compound & system & functional & remark & silicon 2p3/2 electron binding energy below the Fermi level after calibration against a single experimental peak [eV] & silicon 2p3/2 core-electron binding energy shift (ΔCEBE) from the same level in the substrate [eV] \\
\hline
(111)-oriented CoSi2 with a bare surface ending in the atomic planes Si, Co, Si & surface Si atom (bonded to 3 Co and 3 Si, and to Al of the adsorbate; 0.1 Å below the adsorbate-free surface's top heavy atom) beside intact adsorbed AlMe3, coverage 0.91 per nm² & PBEsol ΔSCF on r2SCAN+rVV10 geometries & its lab check passed, but had no case like this; at best metastable, as a reacted form is lower & 98.88 & -0.70 \\
bare (010) surface of NiSi (space group Pnma, b < a and b < c) & surface Si atom (bonded to 4 Ni and Si, and to N of the adsorbate; level with the adsorbate-free surface's top heavy atom; one of 2 alike) beside intact adsorbed benzotriazole, coverage 0.89 per nm² & PBEsol ΔSCF on r2SCAN+rVV10 geometries & its lab check passed, but had no case like this; the thin slab distorts; the surface is metastable, as it has a lower form & 99.80 & 0.04 \\